DFT results

GB diffusion of O in the Σ5 (210)[001] symmetric tilt GB of fcc Ir by GGA-PBEsol (remark: the same calculation in r2SCAN missed its lab check) => Arrhenius activation energy for diffusion along [001], including any point-defect formation term 1.18 eV, Arrhenius activation energy for diffusion along [12̄0], including any point-defect formation term 1.18 eV, activation energy in the easiest direction minus the bulk value -1.47 eV, Qgb − Qv + E_seg (minimum over directions, E_seg < 0 for segregation) -3.03 eV
tin-doped P6₃mc InN with 2.78% substitution on the indium sublattice (8.9×10²⁰ dopant atoms/cm³), periodic array of neutral dopants, at the undoped r2SCAN lattice, no spin-orbit coupling by LAK on r²SCAN geometries (remark: not checked against measurements) => relative band velocity at EF (doped/undoped, with the dopant-array band-folding correction) 1, fraction of spectral weight remaining in the unfolded band at the Fermi surface (FS) 98 %, tin admixture in the band at the Fermi energy 1.5 %, projected weight of the undoped band on the atom to be replaced, at the Fermi surface 1.1 %
SiO₂ layer on Si(001) (model no. 3), Si dangling bond (backed by three Si, a centre of the Pb family) near the interface, 0.9 Å into the Si from interface 1, total charge 0, reaction: Si-F → bare Si + F in a nearby bond by r²SCAN (remark: one path at one site in one model; not checked against measurements) => reaction energy, ΔE 1.73 eV
gallium zinc oxide (amorphous, 1 Ga per 1 Zn), O atom (bonded to 1 Ga and 3 Zn; 3.59 Å from the defect) at an O vacancy (charge 0; the missing O was bonded to 2 Ga and 1 Zn; nearest metals Ga at 1.7 Å, Zn at 1.9 Å, Ga at 2.9 Å, Ga at 3.0 Å and Ga at 3.6 Å) by HSE06 on r²SCAN geometries (remark: such values missed their lab check; a learned potential made the glass; includes a lasting rearrangement of the glass) => oxygen-17 quadrupolar coupling C_Q -3.82 MHz